r2SCAN run on SrPd3AgAu in P-6m2 finished: N(E_F) = 0.37 per eV per atom
r2SCAN run on tetragonal intermetallic SrY2Sn2 in P4/mbm, #127 finished: N(E_F) = 0.56 per eV per atom